Calculated properties

According to harmonic transition-state theory on r²SCAN+rVV10//rev-vdW-DF2, H loss from SiH4* to give SiH3* and H* on the Si-terminated (111) facet of CoSi2 already carrying 5.4 Co adatoms per nm² (1.12 nm² surface supercell) (remark: the same calculation in rev-vdW-DF2 missed its lab check on clean surfaces' barriers; may include the slab's own magnetism; no saddle was found on the path) has a log10 of the reverse rate constant in s⁻¹ at 300 °C, per site at unit coverages of 1.8 and a log10 of the reactive sticking probability at 300 °C of 0.0.

At the hybrid DFT (HSE06) level, a fluorine-for-oxygen substitution adjacent to a tin-for-hafnium substitution (FO–SnHf) in monoclinic hafnium oxide (charge 0, spin 1/2, on the O site with 3 Hf at a mean 2.08 Å, about C1 symmetry, nucleus: O with 3 Hf at 2.09 to 2.20 Å, 2.55 Å from the atom with the most spin) (remark: this charge is never the stable one) shows an isotropic ¹⁷O hyperfine constant A_iso of -55.1 MHz, an A_dip(¹⁷O) (A∥ = A_iso + 2A_dip) of -9.41 MHz, a ¹⁷O nuclear quadrupole coupling e²Qq/h of 1.01 MHz, a η_Q of 0.30, a spin-up minus spin-down electron count in the atom's Voronoi cell of 0.072 electrons and a PAW-sphere s spin population of the atom of 0.006 electrons.

According to harmonic transition-state theory on rev-vdW-DF2, the reaction Al(C2H5)(Cp)* → Al(Cp)* + C2H5* on Al-terminated NiAl(100) (remark: this method missed its lab check on barriers; an adsorbate's ring lies on the surface, and has nearly left its metal) has a log10 of the forward rate constant in s⁻¹ at 200 °C of 5.8, a log10 of the forward rate constant in s⁻¹ at 300 °C of 6.9, a log10 of the forward rate constant in s⁻¹ at 400 °C of 7.7 and a log10 of the reverse rate constant in s⁻¹ at 300 °C, per site at unit coverages of 3.6.

According to r²SCAN+rVV10, a gain peak (mostly the N-H stretch of NH bonded to three Mo) in the infrared difference spectrum (after less before, reacting groups only, field normal to the surface, 20 cm-1 line width) of the step NH2* → NH* + H* (earlier: NH2 is adsorbed alone) on uncovered (110) face of molybdenum (1.1 nm² supercell) (remark: such values missed their lab check in r2SCAN+rVV10; the product may have lower forms) has a harm. freq. of 3451 cm⁻¹.

According to DFT (PBEsol), the band of the bend of OH bonded to Hf and Si (one mode per cell) at the reacting site after the step Hf-O-H* + GaMe3 → Hf-O-GaMe2* + CH4 (earlier: HfCl4 binds at O-H and loses Cl as HCl, then H2O replaces the grafted group's Cl with OH, releasing HCl (three times)) on α-cristobalite SiO2(101) surface with 4.9 single silanol groups per nm² (1.6 nm² supercell) (remark: such values missed their lab check in r2SCAN+rVV10; the product may have lower forms) has a harm. freq. of 928 cm⁻¹.

According to HSE06 on r²SCAN geometries, an O atom (bonded to 1 In and 3 Zn; to 1 In and 2 Zn without the defect; 3.41 Å from the defect) at an O vacancy (charge 0; the missing O was bonded to 1 In, 2 Ga and 1 Zn; nearest metals In at 1.6 Å, Ga at 2.0 Å, Zn at 2.1 Å, Ga at 2.2 Å and Zn at 3.6 Å) in amorphous multicomponent oxide with In, Ga and Zn cations in a mole ratio of 1:3:2 (remark: such values missed their lab check; a learned potential made the glass) has an oxygen-17 quadrupolar coupling C_Q of -2.64 MHz.

According to DFT (r2SCAN), an O atom (bonded to 3 In and 1 Zn; 3.02 Å from the defect) at interstitial H (charge -1; as a hydroxyl; nearest metals Zn at 2.5 Å, Zn at 2.6 Å, Zn at 2.6 Å, In at 2.7 Å and In at 2.8 Å) in amorphous In-Zn-O with In:Zn = 2:1 (remark: not checked against measurements; a learned potential made the glass; it may ionize in a larger cell; metals trap two of the electrons, and in HSE06 such forms are almost never as stable as charge +1; without the cell's charged background, about 0.2 eV higher per unit of positive charge; with the core hole its sign may differ) has an initial-state ΔBE(O 1s) vs. the O mean in the defect-free film of -0.27 eV and an initial-state O 1s core-level binding energy shift relative to the same atom in the defect-free structure of -0.46 eV.

At the r²SCAN+rVV10 level, one Xe atom in amorphous SiBCN containing 8 atomic percent hydrogen (modeled as Si28B24N54C8H10) (at rest in the lowest-energy site of one cell, centered 2.68 Å from the nearest atom of the pristine glass, shortest contact Xe–H 2.74 Å) (remark: the glass is a bond-switching model; bonds of the glass change; counted from a lower form of the glass) shows a highest harmonic eigenfrequency of the guest with the glass immobilised of 120 cm⁻¹, a harmonic vibrational frequency of the guest's 2nd highest mode with the glass atoms frozen of 90 cm⁻¹ and a 3rd highest guest harmonic frequency in the frozen-host approximation of 50 cm⁻¹.

According to RPBE, substitutional Cl on Cu sites at the (101)[010] symmetric tilt grain boundary of θ-phase CuAl2 (0.92 nm² per solute atom) (remark: not checked against measurements; a lower structure of the clean boundary exists; may depend strongly on the coverage; the solute relaxes over 1 Å off that site) has a segregation energy from its most stable form, off the lattice sites beside an empty Cu site, in bulk CuAl2 (negative if bound) (most stable site) of -1.05 eV.

According to DFT (r2SCAN), a beryllium-for-gallium substitution adjacent to a lithium-for-gallium substitution (BeGa–LiGa) in monoclinic gallium oxide (most stable configuration of each charge state) (remark: the supercell may bias an open shell's anisotropy; not checked against measurements) has a dE_f/dε for biaxial strain in the (001) plane, tension positive, q = 0 of -154 meV/% and a ∂E_form/∂ε for [100] uniaxial loading with free lateral relaxation, tensile strain positive, charge 0 of -140 meV/%.

At the r²SCAN on HSE06 geometries level, a chlorine-for-oxygen substitution adjacent to an yttrium-for-aluminum substitution (ClO–YAl) in alpha-alumina [R-3c] (charge 0, spin 1/2, about C1 symmetry, nucleus: O with 3 Al at 1.83 to 1.97 Å and 1 Y at 2.35 Å, 2.35 Å from the atom with the most spin) (remark: this charge is never the stable one) shows a ¹⁷O nuclear quadrupole coupling e²Qq/h of 2.77 MHz and a spin-up minus spin-down electron count in the atom's Voronoi cell of 0.036 electrons.

According to ωB97M-V/SMD//B3LYP-D4, the aqueous cleavage of the In-N bond of InF2(H2O)-NHIn(OH)2(H2O) (a cluster model of InN) by acid hydrolysis with H3O⁺ (3 further explicit waters, etchant at 1 mol/L, hydrolysis) (remark: this method missed its lab check; the metal has fewer neighbors than in many solids, so may react far more easily than its film; the metal may hold too few waters; ωB97M-V's barriers on metals are below measured ones; forms with a further bridge, which can be much lower, were left out) has a ΔE‡_elec(gas) contribution to ΔG‡ (25 °C) of 216.0 kJ mol⁻¹, an implicit solvation term in ΔG‡ (25 °C) of -125.9 kJ mol⁻¹, a zero-point energy contribution to the Gibbs free energy of activation at 25 °C of -11.2 kJ mol⁻¹, a finite-temperature enthalpy correction to the Gibbs free energy barrier (without ZPVE) at 25 °C of 1.1 kJ mol⁻¹ and an activation entropy term −TΔS‡ at 25 °C of -3.2 kJ mol⁻¹.

According to transition-state theory on PBEsol with r²SCAN+rVV10's prefactor, an individual Pb atom on the (111) surface of Au (remark: the same calculation in r2SCAN+rVV10 missed its lab check on barriers; only a scale, as the barrier is under 3 kT) has a single-path hopping rate in the most favorable direction at 250 °C of 1.1e+11 s⁻¹ and a single-path hopping rate in the most favorable direction at 400 °C of 1.9e+11 s⁻¹.

According to HSE06-D3//r²SCAN+rVV10, O2 on F/H-terminated GaN(10-10) (one F atop every surface Ga, one H atop every surface N) (1.01 intact molecules per nm²) (remark: not checked against measurements; at best metastable, as a reacted form is lower in r2SCAN+rVV10) has an adsorption energy, defined as E(adsorbate/surface) − E(surface) − E(free adsorbate) of -0.15 eV.

According to DFT (r2SCAN), an In atom (bonded to 6 O; 3.43 Å from the defect) at an O vacancy (charge +2; the missing O was bonded to 1 In and 2 Ga; nearest metals Ga at 2.5 Å, In at 2.7 Å, In at 3.4 Å, Ga at 3.6 Å and Ga at 3.7 Å) in amorphous In-Ga-O with In:Ga = 1:5 (remark: such values missed their lab check, which had only other elements; a learned potential made the glass; includes a lasting rearrangement of the glass) has a C_Q(¹¹⁵In) of -150 MHz and an asymmetry parameter η of the electric field gradient tensor of 0.75.

According to DFT (r2SCAN), S segregated to the coincidence interface between Mo(110) and Ti(0001) (solute in its most stable interstice, coverage 1 atom per 1.05 nm², 15 surface cells matched to 14, twisted by 0.4°, Ti lattice strained 1.4% and -0.6%) (remark: not checked against measurements; an idealized interface, with no sites tried inside the Ti; the partner has distorted; a lower, rearranged form isn't counted) has an energy of the segregated solute minus that of the solute on a substitutional site in bulk Mo of -3.81 eV.

According to hybrid DFT (HSE06), an added F atom (bonded to 2 Ga at 1.94 to 2.04 Å with an angle of 123°; 1.8 Å into the GaN from the interface at the Ga face (0001) of GaN) at an N vacancy with added 2 F (charge +1; 1.1 Å into the GaN from the interface at the Ga face (0001) of GaN) in a stack of Al2O3 layer on the (0001) surface of GaN (remark: one small model of the interface; the glass has partly ordered; includes a wider rearrangement of the stack) has an IAO atomic charge of fluorine in the electronic ground state of -0.46 e.

According to r²SCAN on r²SCAN+rVV10 geometries, the reaction Si-O + HCl → Si-Cl + H-O of one molecule with one Si-O bond in amorphous Al2SiO5 (at one 1.57 Å bond picked for a low transition state, with the attacked Si bonded to 4 O, and the leaving O to 1 Si and 1 Al at an angle of 134° to the bond) (remark: barely checked against measurements; a learned potential made the glass; probably about 0.2 eV too low, to judge by coupled cluster on molecules; the search is unsure in glasses with a metal; the attacked bond doesn't fully break; includes a lasting rearrangement of the glass) has a TS energy (relative to the isolated molecule and bare glass) of 1.19 eV.

At the PBEsol on rescaled r²SCAN geometries level, the V_Ti–Br complex in dititanium nitride [P4_2/mnm] (remark: not checked against measurements) shows a log10 of the vacancy concentration per host atom required to trap 50% of the Br at 100 °C of -47.6, a log10 of the vacancy concentration per host atom required to trap 50% of the Br at 400 °C of -26.5 and a log10 of the vacancy concentration per host atom required to trap 50% of the Br at 800 °C of -16.7.

According to TASK on r²SCAN geometries, Si-doped BP (F-43m, 6.7×10²⁰ cm⁻³, 1.56% of P sites substituted) (periodic charge-neutral doping, pristine r2SCAN lattice constants, SOC not included) (remark: not checked against measurements) has an E_V(doped) − E_V(undoped) with the host cores aligned of 0.107 eV, an unfolded spectral weight of the valence band maximum of 95 %, a proportion of the VBM wavefunction residing on Si of 2.4 %, a host-core-aligned shift of the conduction band minimum (CBM) with doping of 0.038 eV, an unfolded spectral weight of the conduction band minimum of 99 % and a Si-projected weight of the conduction-band edge of 0.4 %.

At the DFT (r2SCAN) level, an O atom (bonded to 1 In, 1 Ga and 1 Zn at 1.81 to 2.11 Å) in amorphous multicomponent oxide with In, Ga and Zn cations in a mole ratio of 1:3:6 (pristine, quenched model 6) (remark: such values missed their lab check; a learned potential made the glass) shows an oxygen-17 quadrupolar coupling C_Q of 4.50 MHz and an asymmetry parameter η of the electric field gradient tensor of 0.77.

At the rev-vdW-DF2 level, a 4-atom Mg cluster on monolayer MoTe2 (unreacted with the surface) (remark: the same calculation in r2SCAN+rVV10 missed its lab check) shows a ΔE(upright or heaped − flat-lying) of 0.27 eV.

According to rev-vdW-DF2, atomic nitrogen on Cu(100) (adsorbate density 5.1 N nm⁻² (3/cell), lowest-energy position of the weakest-bound atom, remaining adsorbates on the surface) (remark: metastable, as a structure with two adatoms bonded lies lower) has a z(N) − z(top atoms of clean surface) of 0.52 Å, a shortest N–Cu distance of 1.81 Å, a distance from N to its nearest N neighbor in the adlayer of 3.61 Å and a QTAIM charge of N of -1.07 e.

According to a mean-field microkinetic model on r²SCAN+rVV10//rev-vdW-DF2 (worse than guessing on published processes), thermal ALD of MoSi2 on Mo/Si-terminated tetragonal MoSi2(110) from Mo(CO)6, then SiCl4, then H2 (doses: 10 Pa for 2 s then 100 Pa for 10 s then 100 Pa for 10 s, with 5 s purges) (remark: this model missed its lab check; growth from the precursor alone may be false; the model has no sink for the precursor's carbon, so any that stays limits growth; no growth of MoSi2, with solid SiO2 favoured; that may be false, as this functional puts deposition too far uphill) has a net Mo atom uptake per ALD cycle at 100 °C of 0.00 atoms/nm², a net Si atom uptake per ALD cycle at 100 °C of 0.00 atoms/nm², a net Mo atom uptake per ALD cycle at 200 °C of 0.048 atoms/nm² and a net Si atom uptake per ALD cycle at 200 °C of 0.095 atoms/nm².

According to DFT (r2SCAN), rutile GeO2 (P42/mnm) with F on 2.08% of the O sites (1.5×10²¹ cm⁻³) (periodic array of neutral dopants, at the undoped r2SCAN lattice, no spin-orbit coupling) (remark: the same calculation in HSE06 missed its lab check) has a computed host band gap change from the same number of free electrons alone (jellium countercharge, no dopant atoms) of 0.002 eV, an optical bandgap increase of the undoped host with as many excess electrons in a homogeneous neutralizing background of 1.526 eV, a m*_opt (undoped host + jellium, same electron concentration) of 0.491 m_e and a bare plasma energy of the jellium-doped host at the same electron density of 2.05 eV.

At the ωB97M-V/SMD//B3LYP-D4 with no outer waters level, [Ag(SO4)(OH)]2− in water (linear, singlet, ligand bound by 1 sulfuryl O; ligand, in any protonation state: sulfate) shows a Wiberg bond index between Ag and the ligand's sulphuryl O of 0.22 and a Wiberg bond index (WBI) between Ag and the hydroxo ligand of 0.32.

According to LAK on r²SCAN geometries, an O atom (bonded to 3 In and 1 Zn; 3.66 Å from the defect) at interstitial H (charge +1; as a hydroxyl; nearest metals In at 2.5 Å, Ga at 2.5 Å, In at 2.6 Å, In at 2.7 Å and Zn at 2.8 Å) in amorphous multicomponent oxide with In, Ga and Zn cations in a mole ratio of 3:1:2 (remark: such values missed their lab check; a learned potential made the glass; the sign means little, as η is near 1) has an oxygen-17 quadrupolar coupling C_Q of -1.92 MHz.

According to LAK with a full core hole on r²SCAN geometries, an O atom (neighbours Ga at 2.02 Å (which has 5 O), In at 2.08 Å (6 O), In at 2.14 Å (6 O), In at 2.64 Å (6 O)) in amorphous In-Ga oxide (In:Ga = 3:1) (defect-free, quenched sample 5, 1 eV broadening, energy scale calibrated to ZnO's measured peak) (remark: not checked against measurements; a learned potential made the glass) has a σ_peak (O K-edge absorption, 1st of 2 peaks) of 0.90 Mb and an O K-edge absorption cross section at the 2nd of 2 peaks of 0.83 Mb.

According to harmonic transition-state theory on RPBE//rev-vdW-DF2, the reaction Si2H6* + Cl* → SiH3SiH2* + HCl* on Si-terminated MnP-type RhSi(011) (axes b < a < c) precovered with 8.8 Cl per nm² (1.58 nm² surface supercell) (remark: an adsorbed state may be short-lived; a lower minimum lies just before the saddle; DFT didn't follow the whole path) has a 200 °C forward rate constant per site at unit coverages, log10(k/s⁻¹) of -5.0, a 300 °C forward rate constant per site at unit coverages, log10(k/s⁻¹) of -2.3 and a 400 °C forward rate constant per site at unit coverages, log10(k/s⁻¹) of -0.4.

At the r²SCAN with half a core hole level, an O atom (of a hydroxyl; neighbours Zn at 2.06 Å (which has 4 O), In at 2.11 Å (5 O), Zn at 2.26 Å (5 O); H at 0.978 Å; 0.98 Å from the defect) at interstitial H (charge +1; as a hydroxyl; nearest metals Zn at 2.2 Å, Ga at 2.4 Å, Zn at 2.6 Å, Zn at 2.7 Å and In at 2.7 Å) in a-InGaZnO4 obtained at a quenching rate of 270 K ps⁻¹ (broadening width 1 eV, energies corrected to reproduce the experimental peak in ZnO) (remark: such values missed their lab check; a learned potential made the glass) shows an O K-edge absorption onset at a cross section of 0.25 Mb of 532.92 eV, an absorption-weighted mean photon energy ⟨E⟩ at the O K edge from 528 to 548 eV of 540.00 eV, an O K-edge XANES peak energy (peak 1 of 3) of 536.6 eV, a hν at the 2nd of 3 O K-edge absorption maxima of 538.8 eV and a hν at O K-edge XAS peak 3 of 3 of 542.0 eV.

At the transition-state theory with Eckart tunneling on PW6B95-D3(BJ)//ωB97X-D3(BJ) level, the gas-phase ligand exchange Rh(EtCp)(cod) + AlH3 → RhH(cod) + AlH2(EtCp) (cod: 1,5-cyclooctadiene) (remark: not checked against measurements; in ωB97M-V at 300 °C it's limited by the products' separation, so only an upper bound; one step's saddle wasn't found in DFT) shows a log10 of the bimolecular rate constant in cm³/(molecule·s) at 100 °C (high-pressure limit) of -22.5, a log10 of the bimolecular rate constant in cm³/(molecule·s) at 200 °C (high-pressure limit) of -19.0, a log10 of the bimolecular rate constant in cm³/(molecule·s) at 300 °C (high-pressure limit) of -16.8 and a log10 of the bimolecular rate constant in cm³/(molecule·s) at 400 °C (high-pressure limit) of -15.3.

At the LAK on r²SCAN geometries level, an O atom (bonded to 2 In and 1 Zn; 3.88 Å from the defect) at interstitial H (charge -1; as a hydroxyl; nearest metals Zn at 2.2 Å, In at 2.4 Å, In at 2.6 Å, Zn at 2.7 Å and Zn at 2.8 Å) in amorphous multicomponent oxide with In, Ga and Zn cations in a mole ratio of 2:1:3 (remark: such values missed their lab check; a learned potential made the glass; it may ionize in a larger cell; metals trap two of the electrons, and in HSE06 such forms are almost never as stable as charge +1) shows an oxygen-17 quadrupolar coupling C_Q of 4.31 MHz.